Calculated properties

Crystal, System, Functional, Remark, "Removal energy (at the easiest site found, with any ligands taken from the surface) [eV]"
initially unpassivated InP(110) with bromine adsorbed to an areal density of 2.7 atoms/nm², "removal of one surface atom as InBr3(g), 1.47 nm² cell", r2SCAN+rVV10, "not checked against measurements; a rebuilt layer, which a real surface needn't reach; an upper bound", 5.22
"initially bare amorphous InGaZnO4, after adsorbing 3.4 HCl per nm²", "removal of one surface atom as H2O(g), 1.16 nm² cell", rev-vdW-DF2//r2SCAN+rVV10, "not checked against measurements; a rebuilt layer, which a real surface needn't reach; an upper bound; one patch of a glass that a learned potential made", 1.69
"initially bare ZrN(100), after adsorbing 9.5 O per nm²", "removal of one surface atom as NO(g), 0.84 nm² cell", RPBE//r2SCAN+rVV10, "not checked against measurements; a rebuilt layer, which a real surface needn't reach; an upper bound; the slab may be too thin", 7.49
"Ge(100)-(2×1), with one H on each dimer atom, after adsorbing 0.8 O per nm²", "removal of one surface atom as Ge(g), 1.28 nm² cell", rev-vdW-DF2//r2SCAN+rVV10, not checked against measurements; an upper bound, 4.71
"4H-SiC(0001) with each top Si singly capped by H, 6.1 H per nm² of which are replaced by Br", "removal of one surface atom as CBr4(g), 0.98 nm² cell", HSE06//r2SCAN+rVV10, not checked against measurements; an upper bound; on the hexagonally stacked one of this polytype's two terraces, 13.66
rearranged bare monoclinic ZrO2(001) after adsorption of 8.4 HBr/nm², "removal of one surface atom as ZrBr4(g), 1.07 nm² cell", rev-vdW-DF2//r2SCAN+rVV10, "not checked against measurements; a rebuilt layer, which a real surface needn't reach; an upper bound", 2.63
"NbN(100) from a bare start, with 1.3 N per nm² substituted, each by 3 F", "removal of one surface atom as NbF(g), 0.78 nm² cell", rev-vdW-DF2//r2SCAN+rVV10, not checked against measurements; an upper bound, 8.36
"S-covered Ru(10-10) at a coverage of 2.2 S atoms/nm², starting from the clean surface", "removal of one surface atom as Ru(g), 0.92 nm² cell", RPBE//r2SCAN+rVV10, not checked against measurements; an upper bound; r2SCAN+rVV10's magnetism here may be an artefact, 6.74
"SrO-terminated tetragonal SrTiO3 (001), bare before modification, with 2.5 O/nm² substituted by 2 Br each", "removal of one surface atom as SrBr2(g), 1.21 nm² cell", HSE06//r2SCAN+rVV10, "not checked against measurements; a rebuilt layer, which a real surface needn't reach; an upper bound", 2.90
"Cl-covered Pd(100) at a coverage of 13.2 Cl atoms/nm², starting from the clean surface", "removal of one surface atom as Pd(g), 1.21 nm² cell", r2SCAN+rVV10, "not checked against measurements; a rebuilt layer, which a real surface needn't reach; an upper bound; its electronic state is in doubt; r2SCAN+rVV10's magnetism here may be an artefact", 4.50
initially clean amorphous HfO2 after adsorption of 5.0 HBr/nm², "removal of one surface atom as HfBr4(g), 1.20 nm² cell", HSE06//r2SCAN+rVV10, "not checked against measurements; a rebuilt layer, which a real surface needn't reach; an upper bound; one patch of a glass that a learned potential made", 3.05
AlN(0001):F (3 F per 4 top Al) + 6.0 HF nm⁻², "removal of one surface atom as AlF3(g), 1.00 nm² cell", RPBE//r2SCAN+rVV10, "not checked against measurements; a rebuilt layer, which a real surface needn't reach; an upper bound; the polar slab has an unscreened field", 1.58
"fluorinated anatase TiO2(101), with 5.2 terminal F and 5.2 bridging F per nm², after adsorbing 6.9 HF per nm²", "removal of one surface atom as H2O(g), 1.16 nm² cell", RPBE//r2SCAN+rVV10, "not checked against measurements; a rebuilt layer, which a real surface needn't reach; an upper bound", 0.43
"S-covered Al(100) at a coverage of 6.3 S atoms/nm², starting from the clean surface", "removal of one surface atom as Al(g), 1.27 nm² cell", rev-vdW-DF2//r2SCAN+rVV10, "not checked against measurements; a rebuilt layer, which a real surface needn't reach; an upper bound", 3.88
"F-covered Ir(100) at a coverage of 0.9 F atoms/nm², starting from the clean surface", "removal of one surface atom as Ir(g), 1.18 nm² cell", r2SCAN+rVV10, not checked against measurements; an upper bound, 8.24
"H-covered Ag(111) at a coverage of 4.6 H atoms/nm², starting from the clean surface", "removal of one surface atom as AgH(g), 0.86 nm² cell", RPBE//r2SCAN+rVV10, not checked against measurements; an upper bound, 1.93
"I-covered W(110) at a coverage of 4.7 I atoms/nm², starting from the clean surface", "removal of one surface atom as WI4(g), 0.85 nm² cell", rev-vdW-DF2//r2SCAN+rVV10, not checked against measurements; an upper bound, 11.59
"hydrogen-terminated diamond(100) (2×1), a single H on every dimer atom, after 2.0 HCl per nm² have adsorbed", "removal of one surface atom as CCl2(g), 1.01 nm² cell", RPBE//r2SCAN+rVV10, "not checked against measurements; a rebuilt layer, which a real surface needn't reach; an upper bound", 5.00
initially clean rutile GeO2(110) with 8.4 adsorbed HCl molecules per nm², "removal of one surface atom as H2O(g), 1.07 nm² cell", rev-vdW-DF2//r2SCAN+rVV10, not checked against measurements; an upper bound; sensitive to the slab's thickness, 1.02
"HCl-covered hydroxylated α-Al2O3(0001) (bridging OH 15.3 nm⁻², HCl 2.9 nm⁻²)", "removal of one surface atom as AlCl3(g), 1.37 nm² cell", RPBE//r2SCAN+rVV10, not checked against measurements; an upper bound, 2.42
initially unpassivated In0.5Ga0.5As(110) with chlorine adsorbed to an areal density of 5.5 atoms/nm², "removal of one surface atom as AsCl3(g), 1.46 nm² cell", HSE06//r2SCAN+rVV10, "not checked against measurements; a rebuilt layer, which a real surface needn't reach; an upper bound; the alloy is an ordered stand-in", 3.10
"amorphous Si2N2O with 1.7 NH2/nm², 3.4 OH/nm² and 3.4 NH/nm², after uptake of 5.1 HCl/nm²", "removal of one surface atom as NH3(g), 1.18 nm² cell", RPBE//r2SCAN+rVV10, "not checked against measurements; a rebuilt layer, which a real surface needn't reach; an upper bound; one patch of a glass that a learned potential made; the starting surface has a lower form", 1.44
siloxane-bridged α-quartz SiO2(0001) with 7.0 HBr/nm² adsorbed on the bare surface, "removal of one surface atom as SiBr4(g), 1.44 nm² cell", HSE06//r2SCAN+rVV10, "not checked against measurements; a rebuilt layer, which a real surface needn't reach; an upper bound", 5.45
"GaN (10-10) slab, F-capped at every top Ga and H-capped at every top N, with 4.1 HF/nm² adsorbed", "removal of one surface atom as GaF3(g), 0.99 nm² cell", r2SCAN+rVV10, "not checked against measurements; a rebuilt layer, which a real surface needn't reach; an upper bound", 2.74
"clean (2×2) adatom-reconstructed Si(111) surface, with rest atoms, after uptake of 7.8 Br atoms/nm²", "removal of one surface atom as SiBr2(g), 1.53 nm² cell", HSE06//r2SCAN+rVV10, "not checked against measurements; a rebuilt layer, which a real surface needn't reach; an upper bound", 3.25
"Br-covered Mo(100) at a coverage of 5.1 Br atoms/nm², starting from the clean surface", "removal of one surface atom as Mo(g), 0.79 nm² cell", RPBE//r2SCAN+rVV10, not checked against measurements; an upper bound; r2SCAN+rVV10's magnetism here may be an artefact, 5.94
"(010) surface of NiSi (indexed in Pnma with b as the shortest axis), initially clean, following adsorption of 7.1 oxygen atoms per nm²", "removal of one surface atom as NiO(g), 1.13 nm² cell", rev-vdW-DF2//r2SCAN+rVV10, "not checked against measurements; a rebuilt layer, which a real surface needn't reach; an upper bound; the starting surface has a lower form", 8.08
"initially bare Si0.5Ge0.5(100), with buckled dimers (p(2×2)), after adsorbing 19.6 O per nm²", "removal of one surface atom as GeO(g), 1.23 nm² cell", HSE06//r2SCAN+rVV10, "not checked against measurements; a rebuilt layer, which a real surface needn't reach; an upper bound; one random arrangement of the alloy", 3.56
"F-bearing fluorinated hexagonal La2O3(0001), restructured, after 5.0 HF/nm² have adsorbed", "removal of one surface atom as LaF3(g), 1.20 nm² cell", HSE06//r2SCAN+rVV10, "not checked against measurements; a rebuilt layer, which a real surface needn't reach; an upper bound", 4.08
"Cl-covered Au(111) at a coverage of 1.1 Cl atoms/nm², starting from the clean surface", "removal of one surface atom as AuCl(g), 0.87 nm² cell", RPBE//r2SCAN+rVV10, not checked against measurements; an upper bound, 2.05
HCl/Cu2O(111) (0.8 molecules nm⁻² adsorbed on the clean surface), "removal of one surface atom as CuCl(g), 1.24 nm² cell", RPBE//r2SCAN+rVV10, "not checked against measurements; a rebuilt layer, which a real surface needn't reach; an upper bound; its electronic state is in doubt", 2.16
"initially bare monoclinic WO3(001), after adsorbing 5.5 HBr per nm²", "removal of one surface atom as WO2Br2(g), 1.08 nm² cell", HSE06//r2SCAN+rVV10, not checked against measurements; an upper bound, 2.84